| formula | space group | case | method | result |
|---|---|---|---|---|
| Ti4AuInN2 | P-6m2 | - | r2SCAN | lattice parameter a 3.057 Å; c 13.67 Å; ρ_calc 7.973 g cm⁻³; average nearest-neighbor distance 2.291 Å |
| ScInN2 | Pmmn | -2% uniaxial strain along [001] | r2SCAN | lattice parameter a 3.266 Å; length of lattice vector b 4.632 Å; c 6.319 Å; ρ_calc 6.523 g cm⁻³; average nearest-neighbor distance 2.248 Å; minimum first-shell coordination distance d_min of Sc 2.214 Å |